monoclinic hafnium(IV) oxide (space group P21/c), substitutional Tc impurity at the Hf site, net spin 2 μB at charge +1 and 3 μB at charge 0 / HSE06 (remark: from an extrapolated curve; such barriers missed their lab check, and real ones can be far lower) / classical electron capture barrier at charge +1 from the configuration coordinate diagram: 1.19 eV